DFT results

compound & space group & system & method & remark & result \\
\hline
barium platinum silicide (BaPtSi) & P213, no. 198 & 3d core orbital of barium, reference: barium, in space group 229 & r2SCAN & - & binding energy from the Fermi level 779.67 eV; binding energy shift -0.83 eV; initial state part of the shift -1.39 eV; screening part of the shift 0.56 eV \\
PdSnF6 & R-3 & at 300 K & r2SCAN & - & frequency below which heat is carried (50%) 47 cm-1; frequency below which heat is carried (90%) 103 cm-1 \\
K4Fe2O5 & P21/c & - & r²SCAN+U and HSE06 & - & electronic permittivity 3.18; ionic permittivity 5.44; refractive index 1.78; birefringence 0.066; reflectance below the gap 0.079; electronic polarisability 18.5 Å³ per formula unit \\
spinel MgCr2O4 & - & - & r²SCAN+U & - & vibrational free energy (50 K) 79 meV/atom; vibrational free energy (100 K) 78 meV/atom; vibrational free energy (200 K) 73 meV/atom; vibrational free energy (298 K) 63 meV/atom; vibrational free energy (600 K) -4 meV/atom; vibrational free energy (1000 K) -147 meV/atom \\
Li2BaMg(PO4)2 & P-3 & electrons & r²SCAN + spin-orbit coupling & - & Seebeck coefficient at 300 K (doping 1e+18 per cm³) -404 μV/K; Seebeck coefficient at 300 K (doping 1e+19 per cm³) -215 μV/K; Seebeck coefficient at 300 K (doping 1e+20 per cm³) -91 μV/K; Seebeck coefficient at 300 K (doping 1e+21 per cm³) -65 μV/K \\
strontium cerium iodide (SrCeI4) & C2/c, no. 15 & - & r²SCAN+U & - & rms displacement along one axis at 0 K (Sr) 0.052 Å; rms displacement along one axis at 0 K (Ce) 0.040 Å; rms displacement along one axis at 0 K (I) 0.046 Å \\
Y2CF2 & P-3m1, no. 164 & - & r2SCAN & - & mean on site force constant (Y) 183 N/m; mean on site force constant (C) 152 N/m; mean on site force constant (F) 93 N/m \\
Rh2Si & Pnma & - & r2SCAN & - & percent change of axes for 1 percent of volume (a) 0.71; percent change of axes for 1 percent of volume (b) 0.22; percent change of axes for 1 percent of volume (c) 0.07 \\
RbAl(SeO4)2 & P-3m1, no. 164 & - & r2SCAN & has imaginary modes & electronic permittivity 2.49; refractive index 1.58; birefringence 0.041; reflectance below the gap 0.050; electronic polarisability 15.1 Å³ per formula unit; highest polar longitudinal frequency 1038 cm-1 \\
lanthanum zinc phosphide (LaZn3P3) & P63/mmc, no. 194 & - & r2SCAN & - & formation energy -0.75 eV/atom \\
HfZrO4 & I41md & - & r2SCAN & - & rms displacement along one axis at 0 K (Hf) 0.029 Å; rms displacement along one axis at 0 K (Zr) 0.034 Å; rms displacement along one axis at 0 K (O) 0.055 Å \\
CsICl2 & R-3m, no. 166 & - & r²SCAN+rVV10 & - & mean on site force constant (Cs) 22 N/m; mean on site force constant (I) 83 N/m; mean on site force constant (Cl) 54 N/m \\
scandium carbide (Sc3C4) & P4/mnc, no. 128 & 2p core orbital of scandium, reference: scandium, in space group 194 & r2SCAN & - & binding energy from the Fermi level 398.37 eV; binding energy shift 0.07 eV; initial state part of the shift -0.68 eV; screening part of the shift 0.75 eV \\
silver magnesium tin sulfide (Ag2MgSnS4) & I-4, no. 82 & hole-type charge carriers & r²SCAN + spin-orbit coupling & The undoped crystal's own electrons and holes change the coefficient by 10 μV/K or more up to 10¹⁸ per cm³ at 900 K, and the second set's often at heavier doping and lower temperature too. Those values hang on the gap, and on giving electrons and holes the same relaxation time. r2SCAN usually makes a gap too narrow. HSE06 gives these bands a gap of 1.94 eV & Seebeck coefficient at 300 K (doping 1e+18 per cm³) 556 μV/K; Seebeck coefficient at 300 K (doping 1e+19 per cm³) 362 μV/K; Seebeck coefficient at 300 K (doping 1e+20 per cm³) 197 μV/K; Seebeck coefficient at 300 K (doping 1e+21 per cm³) 85 μV/K \\
Li5NBr2 & Immm, no. 71 & hole-type charge carriers & r²SCAN + spin-orbit coupling & The holes are so heavy that they may hop rather than move in bands, which the calculation assumes & Seebeck coefficient at 600 K (doping 1e+18 per cm³) 857 μV/K; Seebeck coefficient at 600 K (doping 1e+19 per cm³) 659 μV/K; Seebeck coefficient at 600 K (doping 1e+20 per cm³) 460 μV/K; Seebeck coefficient at 600 K (doping 1e+21 per cm³) 262 μV/K \\
copper tin oxide (Cu2SnO3) & Imm2, no. 44 & - & r²SCAN + spin-orbit coupling & The undoped crystal's own electrons and holes change the coefficient by 10 μV/K or more up to 10²¹ per cm³ at 300 K, up to 10²¹ at 600 K and up to 10²¹ at 900 K, and the second set's often at heavier doping and lower temperature too. Those values, of which some even have their sign reversed, hang on the overlap, and on giving electrons and holes the same relaxation time. r2SCAN can close a real gap. HSE06 gives these bands no gap & undoped carriers of each sign (300 K) 3.6e+20 per cm³; undoped carriers of each sign (600 K) 5.5e+20 per cm³; undoped carriers of each sign (900 K) 8e+20 per cm³ \\